* scheelite-type CaO<sub>4</sub>W, Mn dopant on a Ca site, 1 in 8: PBEsol net spin moment of the cell 5 μB, largest spin moment on one atom 4.422 μB
* AlIn<sub>2</sub>N<sub>6</sub>Sc<sub>3</sub> (P-3m1), neutral missing In atom, 36-atom cell: r2SCAN (remark: doubtful: the moment doesn't fit the electron count, so bands are partly filled on this k-mesh) net spin moment of the cell 1.697 μB, largest spin moment on one atom 0.167 μB
* Lu4PtCd (F-43m), neutral Cd interstitial, 24-atom cell: r2SCAN (remark: doubtful) net spin moment of the cell 0.144 μB, largest spin moment on one atom 0.010 μB
* Ag<sub>2</sub>CdGeS<sub>4</sub> (Pmn2<sub>1</sub>), Bi dopant on a Cd site, 1 in 4: r2SCAN net spin moment of the cell 1 μB, largest spin moment on one atom 0.306 μB
* Ga<sub>3</sub>SSe<sub>2</sub> (P3m1), Bi dopant on a S site (site 2 of 2), 1 in 6: PBEsol+D3(BJ) (remark: doubtful) net spin moment of the cell 0.147 μB, largest spin moment on one atom 0.020 μB
* Ca<sub>3</sub>O<sub>8</sub>V<sub>2</sub> (C2/m), Zr dopant on a vanadium site, 1 in 8: PBEsol net spin moment of the cell 1 μB, largest spin moment on one atom 0.355 μB
* thortveitite-type O<sub>7</sub>Si<sub>2</sub>Y<sub>2</sub>, W dopant on an Y site, 1 in 6: PBEsol+SOC net spin moment of the cell 2.958 μB, largest spin moment on one atom 2.169 μB, largest orbital moment on one atom, in size 0.249 μB
* Cu<sub>2</sub>LaO<sub>4</sub>Y (P-3m1), F dopant on an O site (site 2 of 2), 1 in 16: r2SCAN net spin moment of the cell 1 μB, largest spin moment on one atom 0.205 μB
* Cs3AuO (P63/mmc), N substituting for O, 1 in 6: mBEEF net spin moment of the cell 0.999 μB, largest spin moment on one atom 0.654 μB
* CCr<sub>2</sub>Zn (P6<sub>3</sub>/mmc), neutral missing Zn atom, 32-atom cell: BLYP (remark: doubtful) net spin moment of the cell 5.627 μB, largest spin moment on one atom 0.625 μB
* post-perovskite F<sub>3</sub>NaNi, neutral missing F atom (site 2 of 2), 30-atom cell: PBEsol+SOC (remark: not the ground state) net spin moment of the cell 10.98 μB, largest spin moment on one atom 1.661 μB, largest orbital moment on one atom, in size 0.149 μB
* Cs<sub>2</sub>Mn<sub>3</sub>Te<sub>4</sub> (Ibam), As dopant on a Te site, 1 in 16: LDA (remark: not the ground state; doubtful: the moment doesn't fit the electron count, so bands are partly filled on this k-mesh) net spin moment of the cell 58.64 μB, largest spin moment on one atom 4.620 μB